Calculated properties

reaction Mo((CH3)3CN)2(HN(CH3)2)(N(CH3)2)(NH)* → Mo((CH3)3CN)2(N(CH3)2)(NH)* + HN(CH3)2* on Mo/N-terminated β-Mo2N(001)
functional: harmonic transition-state theory on optB88-vdW//rev-vdW-DF2
remark: the same calculation in rev-vdW-DF2 missed its lab check on barriers; the program warned about an electronic state
300 °C reverse rate constant per site at unit coverages, log10(k/s⁻¹): -3.7

gas-phase reaction Hf(NMe2)3(NiPr2) → Hf(NMe2)3 + NiPr2
functional: a collision-limit estimate on ωB97M-V//PBE0-D3(BJ)
remark: not checked against measurements
log10 of an upper bound on the high-pressure rate constant in s⁻¹ at 200 °C: -23.6
log10 of an upper bound on the high-pressure rate constant in s⁻¹ at 300 °C: -15.9
log10 of an upper bound on the high-pressure rate constant in s⁻¹ at 400 °C: -10.5

H_Se in free-standing monolayer 2H-MoSe2
functional: HSE
ground-state charge for electron chemical potential at midgap: 0.00 e
maximum stable charge state: 1 e
most negative stable charge state: -1 e

m-zirconia, interstitial N, charge 0, spin 1/2, about C1 symmetry, nucleus: O with 4 Zr at 2.17 to 2.29 Å, 2.77 Å from the atom with the most spin
functional: DD-PBE0 on HSE06 geometries
remark: this charge is never the stable one
isotropic hyperfine parameter a for ¹⁷O: -13.9 MHz
anisotropic part b of the ¹⁷O hyperfine interaction (A∥ = a_iso + 2b): -4.84 MHz
electric quadrupole interaction constant eQV_zz/h of O-17: -0.80 MHz
net unpaired spin inside the atomic Voronoi polyhedron: 0.030 electrons

C2H2 adsorbed on the Al-terminated θ-CuAl2(001) surface
functional: RPBE//rev-vdW-DF2
remark: the same calculation in rev-vdW-DF2 missed its lab check
chemisorption or physisorption energy (negative if bound): -1.73 eV
E_form using CH4 gas and H2 gas as references: 2.80 eV

bare Pnma-NiSi(010) (shortest cell edge along b), surface Ni atom (bonded to 6 Si, and to Zn of the adsorbate; 1.4 Å below the adsorbate-free surface's top heavy atom) beside reacted ZnEt2 (split into C2H5Zn (on Ni and Si) and C2H5 (on Si)), adsorbed at an areal density of 0.44/nm²
functional: RPBE ΔSCF on r2SCAN+rVV10 geometries
remark: its lab check passed, but had no case like this; the thin slab distorts; the surface is metastable, as it has a lower form; other products may be lower
nickel 2p3/2 core-electron binding energy shift (ΔCEBE) from the same level in the substrate: -0.28 eV

wz-AlN with a cation-site La concentration of 8.33%, (0001) thin film under -1% biaxial strain, one quasirandom Al44La4N48 supercell
functional: DFT-LDA
remark: not checked against measurements
static relative permittivity ε_r normal to c at constant strain: 9.73
static dielectric tensor component ε_33 at fixed strain: 11.66

InGaZnO4 (amorphous), O atom (neighbours Zn at 1.94 Å (which has 4 O), Zn at 2.08 Å (6 O), In at 2.10 Å (6 O), Zn at 2.13 Å (5 O)), pristine, quenched model 7, 1 eV broadening, energies calibrated against the measured ZnO peak
functional: LAK with a full core hole on r2SCAN geometries
remark: such values missed their lab check; a learned potential made the glass
O K-edge onset energy (σ = 0.25 Mb): 531.47 eV
normalized first moment of the O K-edge XAS spectrum over 528–548 eV: 538.61 eV
X-ray absorption peak energy E_p (O K edge, 1st of 4 peaks): 533.6 eV
photon energy of O K-edge absorption peak 2 of 4: 535.7 eV
energy position of peak 3 of 4 in the O K-edge absorption spectrum: 541.4 eV
4th peak energy in O K-XANES (of 4 peaks): 544.1 eV

the reaction AlBrI* → AlI* + Br* on Al-terminated Al3Ta(110)
functional: r2SCAN+rVV10//rev-vdW-DF2
remark: the same calculation in rev-vdW-DF2 missed its lab check; the top lies below the separated reactants or products
forward activation barrier from the adsorbed reactant: 0.53 eV

bare monoclinic HfO2(-111), Si atom (in SiH3; bonded to 3 H, and to O of the surface) of reacted trisilylamine (split into SiH3 (on O) and H6NSi2 (on Hf)), coverage 0.76 per nm²
functional: PBEsol ΔSCF on r2SCAN+rVV10 geometries
remark: its lab check passed, but had no case like this; other products may be lower
Si 2p3/2 BE (vs. E_vac of the adsorbate-free surface, one-point calibration to experiment): 106.55 eV

amorphous phase of In-Ga-Zn-O with 5:1:3 cation stoichiometry, Ga atom (bonded to 4 O at 1.83 to 1.90 Å), undefected host, quenched structure no. 2
functional: HSE06 on r2SCAN geometries
remark: such values missed their lab check; a learned potential made the glass
⁷¹Ga quadrupolar coupling constant C_Q: 17.1 MHz

bare C54-TiSi2(001), surface Ti atom (bonded to H and 8 Si, and to C of the adsorbate; level with the adsorbate-free surface's top heavy atom) beside reacted Pt(MeCp)Me3 (split into C3H9Pt (on Si and Ti) and C6H7 (on Ti)), coverage 0.64 per nm²
functional: r2SCAN+rVV10
remark: the thin slab distorts; the surface is metastable, as it has a lower form; other products may be lower
Ti-H bond distance: 2.08 angstrom
min. Ti-Si bond distance: 2.57 angstrom
d_max(Ti–Si): 2.98 angstrom
titanium–carbon bond distance to the adsorbate: 2.25 angstrom